Task: estimate the DFT-r2SCAN result for Ti3Se4 (P6_3/m).
Answer: K_0 56 GPa

Task: estimate the DFT-r2SCAN result for Ni2Fe3AlO8 (Imma).
Answer: K_0 196 GPa

Q: What does DFT-r2SCAN give for BeWN2 (Pnnm)?
A: The K_0 is 279 GPa.

Task: estimate the DFT-r2SCAN result for Rb2CoO3 (Cmce).
Answer: K_0 37 GPa

Q: What does DFT-r2SCAN give for Mg2Fe6Ni6As7 (P-6)?
A: The K_0 is 117 GPa.

Q: What does DFT-r2SCAN give for CuCr4VOS7 (R3m)?
A: The K_0 is 78 GPa.

Task: estimate the DFT-r2SCAN result for Ti2Co3RhIn2 (P-4m2).
Answer: K_0 159 GPa

Q: What does r2SCAN+rVV10 give for InGaSb2 (C2/m)?
A: The K_0 is 45 GPa.

Task: estimate the DFT-PBEsol result for Y3Fe4Ni2Ge6 (I4/mmm).
Answer: K_0 134 GPa

Q: What does DFT-r2SCAN give for TiCr3B8 (R3m) (no spin)?
A: The K_0 is 288 GPa.

Task: estimate the DFT-r2SCAN result for Mo2Re2H3 (P-3m1).
Answer: K_0 318 GPa

Experimentally, FeSe (P4/nmm) has a bulk modulus of 31 GPa (high-resolution neutron powder diffraction).
Q: What does DFT-r2SCAN give for FeSe (P4/nmm)?
A: The K_0 is 19 GPa.